Computed values

[r2SCAN+rVV10] amorphous Si54Ca20Mg16B10 oxynitride with 28% N (remark: a learned potential made the glass): mean bond length = 1.928 angstrom, energy of formation ΔEf = -2.48 eV/atom
[r2SCAN+rVV10] melt-quenched amorphous Si₀.₇₉Al₀.₂₁O₁.₂₆N₀.₄₂ (remark: a learned potential made the glass): mass density ρm = 2.534 g cm⁻³, Young's modulus = 103 GPa, mean coordination of the cations = 3.99, mean bond length = 1.684 angstrom, energy of formation ΔEf = -2.43 eV/atom
[r2SCAN with HSE06's shift] melt-quenched amorphous Se₄₆Sb₂₇Ge₁₅Si₁₂ (remark: a learned potential made the glass): index of refraction at 1550 nm = 3.336
[DFT-r2SCAN] melt-quenched amorphous S₄₄Si₂₄Ge₁₆Se₁₆ (remark: a learned potential made the glass): static relative permittivity = 9.00
[r2SCAN with HSE06's shift] melt-quenched amorphous TiO₂-HfO₂-GeO₂ (37 mol% HfO₂ and 5 mol% GeO₂, balance TiO₂) (remark: a learned potential made the glass): calculated Tauc gap energy ET = 4.19 eV, index of refraction at 633 nm = 2.229
[DFT-r2SCAN] melt-quenched amorphous In₂O₃-doped SnO₂ (14.3 mol% In₂O₃) (remark: a learned potential made the glass): static relative permittivity = 16.5
[DFT-r2SCAN] melt-quenched amorphous HfO₂-Y₂O₃ (molar ratio 81.7:18.3) (remark: a learned potential made the glass): static relative permittivity = 19.8
[r2SCAN+rVV10] melt-quenched amorphous C₂₆Si₇₄ (mass density 2.560 g cm⁻³) (remark: a learned potential made the glass): Young's modulus = 166 GPa, mean bond length = 2.138 angstrom, energy of formation ΔEf = 0.229 eV/atom, scalar pressure = -2.8 GPa
[DFT-r2SCAN] melt-quenched amorphous Hf₀.₅La₀.₃₉Al₀.₁₁O₁.₄₃N₀.₂₁ (remark: a learned potential made the glass): static relative permittivity = 22.3
[r2SCAN with HSE06's shift] amorphous B66P19Si15 oxide (remark: a learned potential made the glass): calculated Tauc gap energy ET = 7.63 eV, index of refraction at 633 nm = 1.492
[r2SCAN with HSE06's shift] melt-quenched amorphous La₂O₃-TiO₂ (molar ratio 39.9:60.1) (remark: a learned potential made the glass): calculated Tauc gap energy ET = 4.64 eV, index of refraction at 633 nm = 2.137
[DFT-r2SCAN] melt-quenched amorphous TiO₂-doped SiO₂ (16 mol% TiO₂) (remark: a learned potential made the glass): static relative permittivity = 4.52
[r2SCAN with HSE06's shift] melt-quenched amorphous Hf₀.₆₂Si₀.₁₉Mg₀.₁₃Al₀.₀₆O₁.₂₃N₀.₄₁ (remark: a learned potential made the glass): calculated Tauc gap energy ET = 4.19 eV, index of refraction at 633 nm = 2.099
[r2SCAN with HSE06's shift] melt-quenched amorphous Bi₂O₃-Ta₂O₅-Nb₂O₅-TeO₂ (molar ratio 18.4:14.7:14:52.9) (remark: a learned potential made the glass): calculated Tauc gap energy ET = 3.81 eV, index of refraction at 633 nm = 2.211
[DFT-r2SCAN] melt-quenched amorphous La₂O₃-HfO₂-ZrO₂ (molar ratio 33.3:38.7:28) (remark: a learned potential made the glass): static relative permittivity = 23.8
[r2SCAN+rVV10] amorphous Sb14Se54Te32 (remark: a learned potential made the glass): mass density ρm = 5.138 g cm⁻³, Young's modulus = 17.3 GPa, mean bond length = 2.633 angstrom, energy of formation ΔEf = 0.00885 eV/atom